Simulation summary

| Formula | Symmetry | System | Functional | Substitution energy [eV] |
|---|---|---|---|---|
| Sn3Ge2 | C2 | Sb substituting for Sn (site 1 of 6), 1 in 18 | r2SCAN | 0.32 |